Al2O3 on Si(001), Al atom (bonded to 4 O at 1.77 to 1.87 Å and 1 P at 2.64 Å; bonded to the added P; 1.5 Å into the amorphous Al2O3 from the interface) at a Si dangling bond (backed by two Si and one O) with P in place of the Si (charge -2; 0.5 Å into the Si from the interface) in a stack | HSE06 (remark: one small model of the interface; includes a wider rearrangement of the stack; the defect has rebonded away from its first site) | intrinsic-atomic-orbital (IAO) charge of Al (ground state): 1.20 e
monoclinic hafnium(IV) oxide, substitutional bromine on the oxygen site, charge 0, spin 1/2, on the O site with 3 Hf at a mean 2.08 Å, about C1 symmetry, nucleus: Hf with 6 O at 2.08 to 2.24 Å and 1 Br at 2.49 Å, with the most spin | HSE06 (remark: hardly checked against measurements for such a metal; the orbital term is left out, and may be large; the isotropic part lacks core polarization) | principal ¹⁷⁷Hf hyperfine value (smallest in size): -12.0 MHz | principal ¹⁷⁷Hf hyperfine value (middle in size): -25.1 MHz | principal ¹⁷⁷Hf hyperfine value (largest in size): -40.6 MHz
the reaction Ni(CH2CHCH2)2* → Ni(CH2CHCH2)* + CH2CHCH2* on Al/Ni-terminated NiAl(110) precovered with 22.4 Ni per nm², 0.94 nm² cell | RPBE//rev-vdW-DF2 (remark: the barrier may be too high, as the path starts above the reactants' lowest state; the saddle has no imaginary mode on a rigid slab; the surface itself rearranges; the layer rearranges into a higher form than its reference, and a lower one may exist; the saddle is mainly another motion than the bond's breaking) | energy of the transition state relative to the gas-phase reactant: -1.66 eV
4H-carborundum, pair made of substitutional magnesium on the silicon site and a carbon antisite on the silicon site, lowest formation energy configuration for each q | r²SCAN (remark: not checked against measurements) | lowest principal value of the elastic dipole (positive if it expands the crystal) (charge -1, Fermi level at the valence band top): -7.1 eV | middle principal value of the elastic dipole (positive if it expands the crystal) (charge -1, Fermi level at the valence band top): -2.2 eV | highest principal value of the elastic dipole (positive if it expands the crystal) (charge -1, Fermi level at the valence band top): -0.5 eV
gaseous Ru(C2H4)(CO)2, name: dicarbonyl(ethylene)ruthenium | binary-encounter-Bethe (BEB) theory on G0W0 levels//ωB97X-D3(BJ) (remark: not checked against measurements) | peak total electron-impact ionization cross section: 18.6 Å² | electron energy at the peak of the ionization cross section: 78 eV
clean α-Al2O3(1-102) surface, etch step (*F)2(*O)(*OH)2AlF → the surface without it + AlF3(g) (AlF3 leaving; once the site has reacted with 3 HF), computational cell spanning 1.22 nm² in the surface plane | r2SCAN+rVV10 (remark: not checked against measurements; it's only for a move to another site; other bonds change too) | reaction energy (to the adsorbed products, before desorption): 0.42 eV
restructured amorphous SiO2 surface bearing free OH groups following uptake of 2.8 HCl per nm², simulation cell with a 1.45 nm² cross-section parallel to the surface | r2SCAN+rVV10 (remark: a rebuilt layer, which a real surface needn't reach; from a provisional projection; one patch of a glass that a learned potential made) | mean ICOHP of the intact back bonds to O before the modification (surface Si bonded to 1 Cl of the added atoms): -8.80 eV | mean ICOHP of the intact back bonds to O after the modification (surface Si bonded to 1 Cl of the added atoms): -8.84 eV
zinc-blende GaAs (F-43m), Mg on Ga's site next to S on As's site, charge 0, C3v symmetry, local vibrational mode: the highest of 2, shared by the defect's Mg and S | r²SCAN | harmonic wavenumber: 331 cm-1 | harmonic wavenumber (64-site cell, one k-point): 330 cm-1 | harmonic wavenumber (³⁴S in place of ³²S at the defect's S): 328 cm-1 | harmonic wavenumber (²⁶Mg in place of ²⁴Mg at the defect's Mg): 324 cm-1
glassy AlN, reaction Al-N + CH3OH → Al-OCH3 + H-N of one molecule with one Al-N bond, at one 1.9 Å bond picked for a low transition state, with the attacked Al bonded to 4 N, and the leaving N to 5 Al at angles of 85°, 96°, 104° and 133° to the bond | r2SCAN+rVV10 (remark: barely checked against measurements; a learned potential made the glass; other bonds change too; probably about 0.2 eV too low, to judge by coupled cluster on molecules; the search is unsure in glasses with a metal; the attacked bond doesn't fully break) | transition-state energy (relative to the free gas and the empty glass): 2.71 eV
Si (elemental silicon) (Fd-3m, No. 227), Be substituting for Si at the Lomer dislocation, Burgers vector 1/2⟨110⟩, line along ⟨110⟩, glide plane (001), core structure: 5/7 ring, one defect per 15.4 Å of line | r²SCAN (remark: the crystal between the cell's cores is strongly sheared) | distance from Be to its nearest atom (in the bulk, charge -2): 2.21 Å | Löwdin charge of Be (in the bulk, charge -2): 1.36 e
aqueous OH⁻ attack on the Sn-O bond joining Sn(CH3)2(OH) and OSn(OH)2CH3 in a tin-oxo resist cluster model, 3 extra explicit H2O, [etchant] = 1 M, hydrolysis pathway | ωB97M-V/C-PCM//B3LYP-D4 (remark: this method missed its lab check; includes the metal's uptake of water; the metal may hold too few waters; forms with a further bridge, which can be much lower, were left out) | Gibbs energy of the reactant complex relative to the separated reactants (25 °C): -45.3 kJ/mol | Gibbs energy of the product complex relative to the separated reactants (25 °C): -32.0 kJ/mol
m-zirconium(IV) oxide, pair made of an oxygen-site vacancy and substitutional niobium on the zirconium site, charge -2, spin 1/2, on the O site with 4 Zr at a mean 2.21 Å, about C1 symmetry, nucleus: Zr with 6 O at 2.08 to 2.26 Å, 3.2 Å from the atom with the most spin | PBEsol on HSE06 geometries | net spin on the atom (in its Voronoi cell): 0.031 electrons
diamond-cubic Ge (Fd-3m), In on Ge's site next to interstitial F, in its lowest form at each charge | HSE06 (remark: the pair may not be bound) | change in formation energy at a hydrostatic volume change of -1.5% (charge -2, Fermi level at the valence band top): 133 meV | change in formation energy at a hydrostatic volume change of +1.5% (charge -2, Fermi level at the valence band top): -130 meV | change in formation energy at -2% biaxial strain in the (001) plane in the most favourable orientation (charge -2, Fermi level at the valence band top): 28 meV | change in formation energy at -1% strain under uniaxial stress along [110] in the most favourable orientation (charge -2, Fermi level at the valence band top): -86 meV | change in formation energy at +1% strain under uniaxial stress along [110] in the most favourable orientation (charge -2, Fermi level at the valence band top): -149 meV
MoO2Cl* → MoOCl* + O* on Si-terminated Mo3Si(110) with 8.9 O nm⁻² preadsorbed, 1.35 nm² of surface per periodic cell | harmonic transition-state theory on rev-vdW-DF2 (remark: this method missed its lab check on clean surfaces' barriers; the surface itself rearranges; the layer rearranges into a higher form than its reference, and a lower one may exist; the layer has a lower arrangement that the search missed; the barrier may be far too high, as the path may not begin at the reactant's lowest pose) | log10 of the forward rate constant in s⁻¹ (200 °C): 6.5 | log10 of the forward rate constant in s⁻¹ (300 °C): 7.6 | log10 of the forward rate constant in s⁻¹ (400 °C): 8.4
CuZn (Pm-3m, No. 221), (112)[-1-11] shear loading, all other σij = 0 | GGA-PBEsol (remark: the same calculation in r2SCAN missed its lab check; so low a stress is rough, and there may be a later peak) | ideal shear strength (first peak of the true stress): 0.41 GPa
Ta (elemental tantalum) (P42/mnm, No. 136), helium interstitial defect, most stable position, referenced to gas-phase He | RPBE on rescaled r2SCAN geometries (remark: not checked against measurements) | solution energy (without zero-point energy): 3.35 eV | solution energy (with zero-point energy from r2SCAN): 3.42 eV
hexagonal La2O3 (P-3m1), Al on La's site next to Ge on La's site, in its lowest form at each charge | HSE06 (remark: not checked against measurements) | change in formation energy at a hydrostatic volume change of -1.5% (charge -1, Fermi level at the valence band top): -99 meV | change in formation energy at a hydrostatic volume change of +1.5% (charge -1, Fermi level at the valence band top): 63 meV | change in formation energy at -2% biaxial strain in the (001) plane (charge -1, Fermi level at the valence band top): -830 meV | change in formation energy at +2% biaxial strain in the (001) plane (charge -1, Fermi level at the valence band top): 435 meV | change in formation energy at -1% strain under uniaxial stress along [100] in the most favourable orientation (charge -1, Fermi level at the valence band top): -102 meV | change in formation energy at +1% strain under uniaxial stress along [100] in the most favourable orientation (charge -1, Fermi level at the valence band top): 6 meV
amorphous hydrogenated silicon-rich nitride (SiN:H) with 13 atomic percent hydrogen (simulation cell Si52N56H16), reaction Si-H + HBr → Si-Br + H2 of one molecule with one Si-H bond, single representative site, d(Si–H) = 1.48 Å, attacked Si coordination: 1 H + 3 N, leaving H coordination: 1 Si | PBE0-D3(BJ) on r2SCAN+rVV10 geometries (remark: the glass is a bond-switching model) | calculated gap of the cell at Γ (before the molecule comes): 4.09 eV
metathesis reaction Rh(CH2CHCH2)(CO)2 + SiCl(CH3)3 → RhCl(CO)2 + Si(CH2CHCH2)(CH3)3 in the gas phase | r2SCAN-D4//ωB97X-D3(BJ) (remark: not checked against measurements) | transition-state enthalpy at 298 K (relative to the separated reactants, singlet path, step 2 of 2): 108.0 kJ/mol
N-adatom 2×2 surface of InN(0001), covered with H, reaction Ga(CH3)3(g) + H* → Ga(CH3)2* + CH4(g) (exchange with a surface group; the molecule's C atom bonds to the surface group's H atom, and the rest of the molecule stays on the surface) at a surface N adatom, cell cross-section 1.30 nm² parallel to the surface | rev-vdW-DF2//r2SCAN+rVV10 (remark: not checked against measurements) | adsorption energy before reaction (negative if bound): -0.51 eV | reaction energy (from the separated reactants to the separated products): -0.86 eV | reaction energy (from the separated reactants to the adsorbed products, before desorption): -1.05 eV | desorption energy of the gaseous product: 0.19 eV
bare (100)-oriented copper surface, ordered monolayer of the sulfonic acid C6H6O3S (R-SO3H → RSO3* + ½ H2, R = phenyl), packing density 5.26 molecules/nm², 2 per supercell | rev-vdW-DF2 (remark: this kind of calculation missed its lab check; such tilts were far too large) | mean tilt of the tails from the surface normal: 10.5 degrees
2H-WS2 (P63/mmc) with Sb on 2.08% of the S sites (7.7×10²⁰ cm⁻³), bulk layered crystal, periodic array of neutral dopants, at the undoped r2SCAN+rVV10 lattice, no spin-orbit coupling | TASK on r2SCAN+rVV10 geometries (remark: not checked against measurements) | shift on doping of the lowest level into which the conduction band edge splits: -0.012 eV | spectral weight of the lowest level into which the conduction band edge splits: 85 % | shift on doping of the second-lowest level into which the conduction band edge splits: 0.082 eV | spectral weight of the second-lowest level into which the conduction band edge splits: 10 %
amorphous indium gallium zinc oxide with an atomic ratio of In:Ga:Zn = 5:1:3, O atom (neighbours Ga at 1.90 Å (which has 4 O), Zn at 1.91 Å (4 O), In at 2.13 Å (6 O), Ga at 2.25 Å (5 O)), pristine, quenched model 6, 1 eV broadening, energies calibrated against the measured ZnO peak | r2SCAN with half a core hole (remark: not checked against measurements; a learned potential made the glass) | peak cross-section of the O K-edge absorption (1st of 3 peaks): 0.86 Mb | peak cross-section of the O K-edge absorption (2nd of 3 peaks): 1.39 Mb | peak cross-section of the O K-edge absorption (3rd of 3 peaks): 0.37 Mb
thermal ALD of Ir on Ir(100) using Ir(EtCp)(CHD) and O2, doses: 10 Pa for 2 s then 100 Pa for 10 s, with 5 s purges, chd: 1,3-cyclohexadiene | a mean-field microkinetic model on r2SCAN+rVV10//rev-vdW-DF2 (worse than guessing on published processes) (remark: this model missed its lab check; the model has no sink for the precursor's carbon, so any that stays limits growth; no growth of Ir, with solid IrO2 favoured; that may be false, as this functional puts deposition too far uphill) | net Ir growth per cycle (100 °C): 0.00 atoms/nm²